First-principles data

chalcopyrite silver indium selenide, bands: hse06, direction: fastest, kelvin: 300, field: 20, length: 50, screening: 0.05 / ensemble Monte Carlo (on r2SCAN's valleys corrected by HSE06, with an input set by hand) (remark: with an input chosen by hand) / maximum drift velocity of electrons 2.02 10⁷ cm/s / field at which electrons reach 90% of their maximum velocity 14 kV/cm / drift velocity of electrons at 20 kV/cm 2.02 10⁷ cm/s / mean energy of electrons at 20 kV/cm 0.433 eV / mean velocity of electrons over their first 50 nm at 20 kV/cm 1.59 10⁷ cm/s / electron mobility along the field by Monte Carlo 1600 cm²/(V s)